First-principles data

Within binary-encounter-Bethe (BEB) theory on Hartree-Fock orbitals with an ωB97M-V threshold, gaseous SiH(OEt)2 (name: diethoxohydridosilicon) (remark: not checked against measurements) is found to have a total electron-impact ionization cross section at 50 eV of 15.3 Å², a total electron-impact ionization cross section at 70 eV of 16.5 Å², a total electron-impact ionization cross section at 100 eV of 16.3 Å², a total electron-impact ionization cross section at 200 eV of 13.2 Å², a total electron-impact ionization cross section at 500 eV of 7.84 Å² and a total electron-impact ionization cross section at 1000 eV of 4.78 Å².
Within binary-encounter-Bethe (BEB) theory on Hartree-Fock orbitals with an ωB97M-V threshold, gaseous SrI (name: strontium monoiodide) (remark: not checked against measurements) is found to have a total electron-impact ionization cross section at 50 eV of 11.7 Å², a total electron-impact ionization cross section at 70 eV of 10.7 Å², a total electron-impact ionization cross section at 100 eV of 9.27 Å², a total electron-impact ionization cross section at 200 eV of 6.28 Å², a total electron-impact ionization cross section at 500 eV of 3.27 Å² and a total electron-impact ionization cross section at 1000 eV of 1.89 Å².
Within binary-encounter-Bethe (BEB) theory on Hartree-Fock orbitals with an ωB97M-V threshold, gaseous Hf(SH)3 (name: tris(sulfanyl)hafnium) (remark: not checked against measurements; Hartree-Fock's electronic state may differ from DFT's) is found to have a total electron-impact ionization cross section at 50 eV of 16.0 Å², a total electron-impact ionization cross section at 70 eV of 16.1 Å², a total electron-impact ionization cross section at 100 eV of 15.1 Å², a total electron-impact ionization cross section at 200 eV of 11.3 Å², a total electron-impact ionization cross section at 500 eV of 6.38 Å² and a total electron-impact ionization cross section at 1000 eV of 3.80 Å².
gaseous InH2(NH3) (name: amminedihydridoindium) was studied in binary-encounter-Bethe (BEB) theory on Hartree-Fock orbitals with an ωB97M-V threshold (remark: not checked against measurements), where its total electron-impact ionization cross section at 50 eV equals 8.27 Å², its total electron-impact ionization cross section at 70 eV equals 8.51 Å², its total electron-impact ionization cross section at 100 eV equals 8.16 Å², its total electron-impact ionization cross section at 200 eV equals 6.50 Å², its total electron-impact ionization cross section at 500 eV equals 3.92 Å² and its total electron-impact ionization cross section at 1000 eV equals 2.42 Å².
gaseous P(OEt)2 (name: diethoxophosphorus) was studied in binary-encounter-Bethe (BEB) theory on Hartree-Fock orbitals with an ωB97M-V threshold (remark: not checked against measurements), where its total electron-impact ionization cross section at 50 eV equals 15.0 Å², its total electron-impact ionization cross section at 70 eV equals 16.2 Å², its total electron-impact ionization cross section at 100 eV equals 16.1 Å², its total electron-impact ionization cross section at 200 eV equals 13.0 Å², its total electron-impact ionization cross section at 500 eV equals 7.76 Å² and its total electron-impact ionization cross section at 1000 eV equals 4.73 Å².
Within binary-encounter-Bethe (BEB) theory on Hartree-Fock orbitals with an ωB97M-V threshold, gaseous Mo(cod) (name: (1,5-cyclooctadiene)molybdenum) (remark: not checked against measurements; Hartree-Fock's electronic state may differ from DFT's) is found to have a total electron-impact ionization cross section at 50 eV of 25.9 Å², a total electron-impact ionization cross section at 70 eV of 26.9 Å², a total electron-impact ionization cross section at 100 eV of 25.9 Å², a total electron-impact ionization cross section at 200 eV of 20.3 Å², a total electron-impact ionization cross section at 500 eV of 11.8 Å² and a total electron-impact ionization cross section at 1000 eV of 7.11 Å².
gaseous Y(MeCp)2 (name: bis(methylcyclopentadienyl)yttrium) was studied in binary-encounter-Bethe (BEB) theory on Hartree-Fock orbitals with an ωB97M-V threshold (remark: not checked against measurements; Hartree-Fock's electronic state may differ from DFT's), where its total electron-impact ionization cross section at 50 eV equals 30.7 Å², its total electron-impact ionization cross section at 70 eV equals 31.8 Å², its total electron-impact ionization cross section at 100 eV equals 30.5 Å², its total electron-impact ionization cross section at 200 eV equals 23.8 Å², its total electron-impact ionization cross section at 500 eV equals 13.8 Å² and its total electron-impact ionization cross section at 1000 eV equals 8.35 Å².
Within binary-encounter-Bethe (BEB) theory on Hartree-Fock orbitals with an ωB97M-V threshold, gaseous Si(NiPr2) (name: (diisopropylamido)silicon) (remark: not checked against measurements) is found to have a total electron-impact ionization cross section at 50 eV of 20.6 Å², a total electron-impact ionization cross section at 70 eV of 21.6 Å², a total electron-impact ionization cross section at 100 eV of 20.7 Å², a total electron-impact ionization cross section at 200 eV of 16.2 Å², a total electron-impact ionization cross section at 500 eV of 9.36 Å² and a total electron-impact ionization cross section at 1000 eV of 5.64 Å².
gaseous Zr(NH2)2(NMe2)2 (name: diamidobis(dimethylamido)zirconium) was studied in binary-encounter-Bethe (BEB) theory on Hartree-Fock orbitals with an ωB97M-V threshold (remark: not checked against measurements; Hartree-Fock's electronic state may differ from DFT's), where its total electron-impact ionization cross section at 50 eV equals 23.5 Å², its total electron-impact ionization cross section at 70 eV equals 25.1 Å², its total electron-impact ionization cross section at 100 eV equals 24.6 Å², its total electron-impact ionization cross section at 200 eV equals 19.7 Å², its total electron-impact ionization cross section at 500 eV equals 11.6 Å² and its total electron-impact ionization cross section at 1000 eV equals 7.07 Å².
gaseous WCp(CO)2(NO) (name: dicarbonyl(cyclopentadienyl)(nitrosyl)tungsten) was studied in binary-encounter-Bethe (BEB) theory on Hartree-Fock orbitals with an ωB97M-V threshold (remark: not checked against measurements; Hartree-Fock's electronic state may differ from DFT's), where its total electron-impact ionization cross section at 50 eV equals 21.0 Å², its total electron-impact ionization cross section at 70 eV equals 22.8 Å², its total electron-impact ionization cross section at 100 eV equals 22.7 Å², its total electron-impact ionization cross section at 200 eV equals 18.7 Å², its total electron-impact ionization cross section at 500 eV equals 11.3 Å² and its total electron-impact ionization cross section at 1000 eV equals 6.94 Å².
Within binary-encounter-Bethe (BEB) theory on Hartree-Fock orbitals with an ωB97M-V threshold, gaseous Mo(CO)2(NH3) (name: amminedicarbonylmolybdenum) (remark: not checked against measurements; Hartree-Fock's electronic state may differ from DFT's; a ground state's spin is unsure) is found to have a total electron-impact ionization cross section at 50 eV of 15.9 Å², a total electron-impact ionization cross section at 70 eV of 16.7 Å², a total electron-impact ionization cross section at 100 eV of 16.3 Å², a total electron-impact ionization cross section at 200 eV of 13.1 Å², a total electron-impact ionization cross section at 500 eV of 7.82 Å² and a total electron-impact ionization cross section at 1000 eV of 4.78 Å².
Within binary-encounter-Bethe (BEB) theory on Hartree-Fock orbitals with an ωB97M-V threshold, gaseous Rh(iPr-amd) (name: (N,N'-diisopropylacetamidinato)rhodium) (remark: not checked against measurements; Hartree-Fock's electronic state may differ from DFT's; a ground state's spin is unsure; spin-contaminated) is found to have a total electron-impact ionization cross section at 50 eV of 29.2 Å², a total electron-impact ionization cross section at 70 eV of 31.1 Å², a total electron-impact ionization cross section at 100 eV of 30.5 Å², a total electron-impact ionization cross section at 200 eV of 24.5 Å², a total electron-impact ionization cross section at 500 eV of 14.6 Å² and a total electron-impact ionization cross section at 1000 eV of 8.86 Å².
gaseous Ge(NHMe)(NEtMe) (name: (ethylmethylamido)(methylamido)germanium) was studied in binary-encounter-Bethe (BEB) theory on Hartree-Fock orbitals with an ωB97M-V threshold (remark: not checked against measurements), where its total electron-impact ionization cross section at 50 eV equals 18.8 Å², its total electron-impact ionization cross section at 70 eV equals 19.7 Å², its total electron-impact ionization cross section at 100 eV equals 19.0 Å², its total electron-impact ionization cross section at 200 eV equals 14.8 Å², its total electron-impact ionization cross section at 500 eV equals 8.60 Å² and its total electron-impact ionization cross section at 1000 eV equals 5.19 Å².
gaseous Ti(OMe) (name: methoxotitanium) was studied in binary-encounter-Bethe (BEB) theory on Hartree-Fock orbitals with an ωB97M-V threshold (remark: not checked against measurements; Hartree-Fock's electronic state may differ from DFT's; a ground state's spin is unsure), where its total electron-impact ionization cross section at 50 eV equals 8.64 Å², its total electron-impact ionization cross section at 70 eV equals 8.93 Å², its total electron-impact ionization cross section at 100 eV equals 8.65 Å², its total electron-impact ionization cross section at 200 eV equals 6.95 Å², its total electron-impact ionization cross section at 500 eV equals 4.17 Å² and its total electron-impact ionization cross section at 1000 eV equals 2.56 Å².
gaseous dmp (name: 3-dimethylaminopropyl radical) was studied in binary-encounter-Bethe (BEB) theory on Hartree-Fock orbitals with an ωB97M-V threshold (remark: not checked against measurements), where its total electron-impact ionization cross section at 50 eV equals 14.4 Å², its total electron-impact ionization cross section at 70 eV equals 15.4 Å², its total electron-impact ionization cross section at 100 eV equals 15.1 Å², its total electron-impact ionization cross section at 200 eV equals 12.0 Å², its total electron-impact ionization cross section at 500 eV equals 7.05 Å² and its total electron-impact ionization cross section at 1000 eV equals 4.28 Å².
Within binary-encounter-Bethe (BEB) theory on Hartree-Fock orbitals with an ωB97M-V threshold, gaseous TiEtCl (name: chloro(ethyl)titanium) (remark: not checked against measurements; its ionization threshold is unsure; Hartree-Fock's electronic state may differ from DFT's) is found to have a total electron-impact ionization cross section at 50 eV of 12.1 Å², a total electron-impact ionization cross section at 70 eV of 12.7 Å², a total electron-impact ionization cross section at 100 eV of 12.3 Å², a total electron-impact ionization cross section at 200 eV of 9.73 Å², a total electron-impact ionization cross section at 500 eV of 5.71 Å² and a total electron-impact ionization cross section at 1000 eV of 3.46 Å².
Within binary-encounter-Bethe (BEB) theory on Hartree-Fock orbitals with an ωB97M-V threshold, gaseous SiMe2(NHMe) (name: dimethyl(methylamido)silicon) (remark: not checked against measurements) is found to have a total electron-impact ionization cross section at 50 eV of 13.9 Å², a total electron-impact ionization cross section at 70 eV of 14.6 Å², a total electron-impact ionization cross section at 100 eV of 14.0 Å², a total electron-impact ionization cross section at 200 eV of 10.9 Å², a total electron-impact ionization cross section at 500 eV of 6.31 Å² and a total electron-impact ionization cross section at 1000 eV of 3.80 Å².
gaseous Fe(allyl)2 (name: bis(allyl)iron) was studied in binary-encounter-Bethe (BEB) theory on Hartree-Fock orbitals with an ωB97M-V threshold (remark: not checked against measurements; Hartree-Fock's electronic state may differ from DFT's), where its total electron-impact ionization cross section at 50 eV equals 16.4 Å², its total electron-impact ionization cross section at 70 eV equals 17.6 Å², its total electron-impact ionization cross section at 100 eV equals 17.4 Å², its total electron-impact ionization cross section at 200 eV equals 14.3 Å², its total electron-impact ionization cross section at 500 eV equals 8.67 Å² and its total electron-impact ionization cross section at 1000 eV equals 5.34 Å².
Within binary-encounter-Bethe (BEB) theory on Hartree-Fock orbitals with an ωB97M-V threshold, gaseous Rh(thd)(CO) (name: carbonyl(2,2,6,6-tetramethyl-3,5-heptanedionato)rhodium) (remark: not checked against measurements; Hartree-Fock's electronic state may differ from DFT's) is found to have a total electron-impact ionization cross section at 50 eV of 33.7 Å², a total electron-impact ionization cross section at 70 eV of 36.6 Å², a total electron-impact ionization cross section at 100 eV of 36.4 Å², a total electron-impact ionization cross section at 200 eV of 29.8 Å², a total electron-impact ionization cross section at 500 eV of 17.9 Å² and a total electron-impact ionization cross section at 1000 eV of 11.0 Å².